{"compound": "tetragonal dicalcium manganate", "space_group": "I4_1/acd", "system": "(001) face", "method": "r²SCAN", "E_ads of HCOO (r2SCAN) [eV]": -0.39}
{"compound": "Rb2Au12Sn7", "space_group": "P-3", "method": "r²SCAN", "remark": "−1.42 eV on another face", "E_ads of HCOO (r2SCAN) [eV]": -1.77}